DFT results

Within DFT-HSE06, Cd4Hg2Se3Te3 (P3m1) is found to have a calculated widest gap near the Fermi level of 0.359 eV and a calculated gap between filled and empty levels of 0.359 eV.

The (101) surface of Ti3MoCo2 (P4/mmm) (5.7 Å film) was studied in DFT-PBEsol, where its surface energy equals 2.81 J/m².